According to LDA on r2SCAN+rVV10 geometries, a free-standing (100) film of 6 cation layers cut from polar orthorhombic (Pca21) HfO2 (polar axis c, 1×2 cell, bare, doped with 2 Y for Hf and 1 O vacancy per 51 Å² cell, dopants in the second cation layer) (remark: the same calculation in r2SCAN+rVV10 missed its lab check; the doped film is only metastable with the dopants in the middle) has a ΔE_seg of Y from the middle of the slab (favorable if < 0) of -0.221 eV per Y.

At the RPBE level, a near-interface Si dangling bond backed by three O, SiO2 on Si0.75Ge0.25(001) strained to Si (3.6 Å into the amorphous SiO2 from interface 2, total charge 0, reaction: Si-H + H2O → Si-OH + H2) (remark: one path at one site in one model; not checked against measurements) shows an initial-state energy relative to the isolated neutral passivated site and gas-phase H2O of 0.27 eV and an energy at the top of the reaction barrier, taking the isolated uncharged passivated site plus H2O in vacuum as zero of 1.67 eV.

At the PBE0-D3(BJ)//ωB97X-D3(BJ) level, electron-attachment-induced N2 loss from gas-phase W(CO)4(N2) giving W(CO)4⁻ (remark: not checked against measurements) shows a 0 K thermochemical threshold energy of -0.93 eV.

At the r²SCAN level, R3m InGaZnO4 with 11.1% of the Zn atoms replaced by Hf (1.4×10²¹ cm⁻³) (crystal with Ga and Zn in separate layers, periodic array of neutral dopants, at the undoped r2SCAN lattice, no spin-orbit coupling) (remark: not checked against measurements) shows a Fermi level relative to the conduction band minimum of 1.835 eV.

At the ωB97M-V/SMD//B3LYP-D4 with no outer waters level, the uncharged aqueous species [TiO(C2F3O2)(OH)(H2O)3] (distorted octahedral, singlet, ligand bound by 1 carboxyl O; ligand, in any protonation state: trifluoroacetate) shows an IAO partial charge of Ti of 1.39 e, an intrinsic atomic orbital charge on the trifluoroacetate ligand of -0.68 e, a mean IAO charge of the aqua ligands of 0.14 e, an intrinsic atomic orbital (IAO) charge of the hydroxo ligand of -0.44 e, an IAO charge on the oxo ligand of -0.68 e and an IAO partial charge of the most positively charged hydrogen atom of 0.446 e.

At the ωB97M-V//ωB97X-D3(BJ) level, the dissociation of gas-phase As(SiH3)⁻ into As and SiH3⁻ (remark: not checked against measurements) shows a dissociation energy D_0 of 2.60 eV.

At the rev-vdW-DF2//r2SCAN+rVV10 level, the reaction ScCl* + F* + HCl(g) → ScCl2* + HF(g) at a top Sc atom (originally bonded to 6 F) on six-coordinated surface site of ScF3(100) (1.62 nm² cell) (remark: not checked against measurements) shows a ligand-uptake reaction energy of 0.21 eV.

At the r2SCAN+rVV10 level, a free-standing (111) slab of polar orthorhombic (Pca21) ZrO2 with 4 cation layers (polar axis c, with 4 H2O taken up on each face and 1 × (H⁺ taken off on the positive face and H⁺ added on the negative face) per 46 Å² cell) (remark: not checked against measurements) shows a deviation of the cation interplanar spacing d_1,2 from its bulk value (planes indexed from the surface with positive polarization charge) of -0.6 %, a deviation of the cation interplanar spacing d_2,3 from its bulk value (planes indexed from the surface with positive polarization charge) of -0.3 % and a deviation of the cation interplanar spacing d_3,4 from its bulk value (planes indexed from the surface with positive polarization charge) of -0.4 %.

At the ωB97M(2)//PBE0-D3(BJ) level, the gas-phase reaction WCl3(NMe2)3 → WCl3(NMe2)2 + NMe2 (remark: not checked against measurements) shows an enthalpy of bond dissociation at 298 K of 226.2 kJ/mol.

According to ωB97M-V//ωB97X-D3(BJ), an intermediate of the gas-phase ligand exchange Ir(CH2CHCHCH2)Cp + AlH3 → IrH(CH2CHCHCH2) + AlH2Cp (singlet, with both the old and the new bonds) (remark: not checked against measurements) has a ΔH(298 K) relative to separated reactants of -89.4 kJ/mol.

According to rev-vdW-DF2, Al(CH3)Cl adsorbed on Al/Rh-terminated RhAl(110) has a net Bader charge of the adsorbate of 0.42 e, an adsorption-induced work function change at a coverage of one adsorbate per 1.01 nm² of 0.05 eV and a highest harmonic wavenumber of the adsorbate of 3008 cm-1.

According to rev-vdW-DF2//r2SCAN+rVV10, the reaction Ru(EtCp)2 → C14H17Ru* + H* (by C-H scission; Ru(EtCp)2 = bis(ethylcyclopentadienyl)ruthenium) at a full inhibitor layer of methanesulfonic acid (bound by MeSO3H → CH3SO3* + ½ H2; 5.7 per nm²), less one molecule per cell, on bare ruthenium(0001) (1.57 nm² cell) (remark: not checked against measurements) has a transition-state energy referenced to the reactants at infinite separation of 0.94 eV, a reaction barrier from the adsorbed state of 1.66 eV, an inhibitor-induced shift in transition-state energy (inhibited minus uninhibited surface, each at its best site) of 2.78 eV and an E(adsorbed products) − E(separated reactants) of 0.91 eV.

At the r²SCAN level, the magnesium-nitrogen pair (Mg_{Ti}–N_{O}) in anatase TiO2 (in its lowest form at each charge) (remark: not checked against measurements) shows a relaxation volume in charge state 0 of 11.9 Å³.

According to optB88-vdW//rev-vdW-DF2, C2H5(ads) on Mo(110) (1.12 nm² cell) (remark: a forced packing, past saturation) has a mean energy of formation per adsorbate from CH4(g) and H2(g) at 9.8 per nm² of 1.66 eV.

At the a mean-field microkinetic model on r2SCAN+rVV10//rev-vdW-DF2 (worse than guessing on published processes) level, (EtCp)Ir(CO)₂-based thermal Ir ALD on the Ir(111) substrate with H2 as counter-reactant (doses: 10 Pa for 2 s then 100 Pa for 10 s, with 5 s purges) (remark: this model missed its lab check; the precursor already loosens a ligand as it lands; the model has no sink for the precursor's carbon, so any that stays limits growth; self-limited growth; may be a numerical spike) shows a net growth per cycle of iridium at a deposition temperature of 400 °C of 17 atoms/nm².

According to harmonic transition-state theory on rev-vdW-DF2, the reaction Ti(HN(CH3)2)(N(CH3)2)(NH2)* → Ti(N(CH3)2)(NH2)* + HN(CH3)2* on N/Ti-terminated TiN(100) (remark: this method missed its lab check on barriers) has a log10 of the forward rate coefficient in s⁻¹ at 200 °C of 7.6, a log10 of the forward rate coefficient in s⁻¹ at 300 °C of 8.7, a log10 of the forward rate coefficient in s⁻¹ at 400 °C of 9.5 and a lg(k_rev/s⁻¹) at 300 °C, site-normalised, unit coverages of 7.9.

At the HSE06 on r2SCAN geometries level, substitutional F on the C site at the C-core 30° Shockley partial in the basal plane of SiC (space group P6_3mc) (4H polytype, Burgers vector 1/3⟨1-100⟩, line along ⟨11-20⟩, glide plane (0001), core structure: glide set, with its core atoms paired along the line, one defect per 12.3 Å of line) (remark: the same calculation in r2SCAN missed its lab check in Si) shows a binding energy to the dislocation (positive = attractive) at a Fermi level 0.46 eV above the VBM of 2.58 eV and a binding energy to the dislocation (positive = attractive) at a Fermi level 2.39 eV above the VBM of 4.38 eV.

According to HSE06+rVV10 on r2SCAN+rVV10 geometries, one Sb atom on free-standing monolayer 1H-WS2 with two neighbouring S vacancies in the upper face (remark: not checked against measurements) has a permeation barrier through the sheet from the upper side, relative to the adsorption site where the atom lands of 7.20 eV and an energy barrier for penetration through the sheet from below, measured from the landing site of 4.00 eV.

At the HSE06 level, La on C's site in C (space group Fd-3m) (remark: not converged with the cell's size; less sure for a partly filled d or f shell; the host's gap may be too narrow; not checked against measurements) shows a transition level ε(+1/0) measured from the VBM of 2.14 eV, a donor ionization energy (+1/0) of 3.16 eV, an acceptor ionization energy (0/-1) of 2.75 eV and a transition level ε(0/-1) measured down from the CBM of 2.54 eV.

At the ωB97M-V//r2SCAN+rVV10 level, the reaction Si-H* + HfCl4 → Si-Cl* + HfHCl3 on Si0.5Ge0.5(100)-(2×1), with one H on each dimer atom (1.22 nm² cell) (remark: not checked against measurements; one random arrangement of the alloy) shows an E(adsorbed products) − E(separated reactants) of 0.35 eV, a reaction energy from the separated reactants to the separated products of 1.07 eV and a desorption energy of the gaseous by-product of 0.72 eV.

At the HSEsol level, gallium at the tin position in rutile SnO2 (space group P4_2/mnm) (in its lowest form at each charge) (remark: the supercell may bias an open shell's anisotropy; not checked against measurements) shows a change in formation energy per unit tensile biaxial strain in the (001) plane for charge state +1 with the Fermi level at the valence band maximum of 20 meV/% and a strain derivative of the defect formation energy under uniaxial tension along [100], charge state +1, Fermi level at the VBM of 4 meV/%.

According to r2SCAN+rVV10, AlEt3 adsorbed on bare Pt(111) (coverage 0.94 per nm², intact) (remark: at best metastable, as a reacted form is lower in r2SCAN+rVV10) has a minimum Al-Pt distance between adsorbate Al and surface Pt of 2.59 Å, a largest Δd(Al-C) on adsorption of 0.039 Å, a largest Δd(C-H) on adsorption of 0.033 Å and a largest C-C bond length change upon adsorption of -0.017 Å.

According to scalar-relativistic r2SCAN, an isolated pair of neutral Be and Ne atoms (lowest electronic state found, the interaction energy over the bare nuclei's repulsion) (remark: not checked against measurements) has a screening function χ at an internuclear separation of 0.25 Å of 0.277, a screening function χ at an internuclear separation of 0.3 Å of 0.229, a screening function χ at an internuclear separation of 0.35 Å of 0.196, a screening function χ at an internuclear separation of 0.4 Å of 0.172, a screening function χ at an internuclear separation of 0.45 Å of 0.149 and a screening function χ at an internuclear separation of 0.5 Å of 0.126.

At the r2SCAN with semicore states level, an O atom (bonded to 3 Ga at 1.86 to 1.93 Å) (the higher in coupling of 2 such) in amorphous In-Ga-O with In:Ga = 1:5 (defect-free, quenched sample 1) (remark: such values missed their lab check; a learned potential made the glass) shows a ¹⁷O quadrupolar coupling constant C_Q of 6.13 MHz.

At the HISS level, oxygen at the nitrogen position in β-Si3N4 (on the N site with 3 Si neighbours at a mean 1.74 Å, net spin 1 μB at charge -2 and 0 μB at charge -3, in a metastable form at charge -2) (remark: it has rearranged away from the named sites; one charge is never the lowest (negative U); such values missed their lab check) shows an emission FWHM at 0 K for electron capture in charge state -2 of 0.63 eV and an emission FWHM at 0 K for hole capture in charge state -3 of 0.63 eV.

At the RPBE//rev-vdW-DF2 level, CH3CH2C_ad on N-term. ε-TaN(10-11) (remark: the same calculation in rev-vdW-DF2 missed its lab check) shows a ΔE_form (ref. CH4(g) and H2(g)) of 2.29 eV.

According to PBE0-D3(BJ)//ωB97X-D3(BJ), the product complex of the gas-phase ligand exchange Pt(acac)2 + Al(CH3)3 → Pt(acac)(CH3) + Al(acac)(CH3)2 (singlet; acac: acetylacetonate) (remark: not checked against measurements) has a ΔH(298 K) relative to separated reactants of -290.1 kJ/mol.

According to ωB97X-D3(BJ), gaseous Ta(SH) (name: (sulfanyl)tantalum) (remark: a ground state's spin is unsure) has a harmonic vibrational wavenumber (mode 1 of 3, in increasing order) of 394 cm-1, a harmonic vibrational wavenumber (mode 2 of 3, in increasing order) of 559 cm-1 and a harmonic vibrational wavenumber (mode 3 of 3, in increasing order) of 2655 cm-1.

At the HSE06 on r2SCAN geometries level, an In atom (with a share of the trapped electrons; neighbours O at 2.12, 2.25, 2.27 and 2.64 Å; nearest metal In at 3.19 Å; 2.48 Å from the defect) at interstitial H (charge -1; as a hydroxyl; nearest metals In at 2.5 Å, Zn at 2.6 Å, In at 2.7 Å, In at 2.7 Å and In at 3.0 Å) in amorphous 4:1:1 indium-gallium-zinc oxide (remark: such values missed their lab check, which had only other elements; a learned potential made the glass; it may ionize in a larger cell; metals trap two of the electrons, and in HSE06 such forms are almost never as stable as charge +1) shows a nuclear quadrupole interaction constant C_Q(¹¹⁵In) of -351 MHz and a η (EFG) of 0.28.

According to HSE06 on r2SCAN geometries, an O atom (bonded to 1 In, 1 Ga and 1 Zn; 2.79 Å from the defect) at an O vacancy holding one H (charge -1; as H on metal; the missing O was bonded to 2 In and 1 Ga; nearest metals Ga at 1.5 Å, In at 1.7 Å, In at 2.3 Å, Ga at 3.8 Å and In at 3.9 Å) in amorphous 2:1:1 indium-gallium-zinc oxide (remark: such values missed their lab check; a learned potential made the glass; metals trap two of the electrons, and in HSE06 such forms are almost never as stable as charge +1) has a ¹⁷O quadrupolar coupling constant C_Q of 5.08 MHz.

At the r2SCAN+rVV10 level, one Ti atom on free-standing monolayer 1T-ZrS2 with one S vacancy in the upper face (where it lands from above) shows a net atomic charge of Ti from Bader analysis of 0.84 e, a local magnetic moment on the Ti atom from Hirshfeld partitioning of 1.69 μ_B, a net spin magnetization of 2 μ_B, a minimum Ti–S separation of 2.39 Å and a minimum Ti–Zr separation of 3.03 Å.

According to ωB97M-V//ωB97X-D3(BJ), gaseous Y(SH)2 (name: bis(sulfanyl)yttrium) (remark: not checked against measurements) has an IP_vert of 6.36 eV, an ionization energy (adiabatic) of 6.18 eV, an EA_vert of 1.38 eV, an adiabatic electron affinity of 1.54 eV and a VDE (anion) of 1.56 eV.